{"compound": "InGaZnO4 quenched into the amorphous state at 3 K ps⁻¹", "system": "O atom (neighbours Ga at 1.88 Å (which has 4 O), Ga at 2.00 Å (3 O), Zn at 2.08 Å (4 O), Zn at 2.30 Å (4 O); 2.47 Å from the defect) at an O vacancy (charge 0; the missing O was bonded to 2 Ga and 2 Zn; nearest metals Ga at 1.5 Å, Zn at 1.8 Å, Zn at 1.9 Å, Ga at 2.4 Å and Zn at 3.5 Å)", "method": "r2SCAN ΔSCF", "remark": "not checked against measurements; a learned potential made the glass", "O 1s core-level shift (CLS) from the mean O binding energy in the pristine film [eV]": 0.28}